Calculated properties

an O vacancy with added N near the interface of amorphous Al2O3 on amorphous In3GaZn2O8, 6.7 Å into the amorphous In3GaZn2O8 from interface 2 | TASK (remark: one site in one model; the glass itself may hold the carrier; includes a wider rearrangement of the stack; an unsure charge correction; the same calculation in HSE06 missed its lab check) | thermodynamic transition level ε(+4/+2) relative to the valence band maximum of amorphous In₃GaZn₂O₈ 0.74 eV